DFT results

We ran HSE06-D3(BJ)//r2SCAN+rVV10 with a ωB97M-V cluster correction on the etch step (*Ge)2(*GeCl)GeCl + H2O(g) → (*Ge)2(*GeCl)Ge(OH) + HCl(g) (H2O replacing Cl) on Ge(100)-(2×1), with one Cl on each dimer atom (1.28 nm² cell) (remark: not checked against measurements) and found that its adsorption energy ΔE$_{ads}$ of the unreacted species (more negative = more strongly bound) is -0.53 eV, its ΔE$_{rxn}$ with reactants and products at infinite separation is 0.58 eV, its reaction energy from separated reactants to adsorbed products is 0.37 eV and its E$_{des}$ of the gaseous product is 0.22 eV.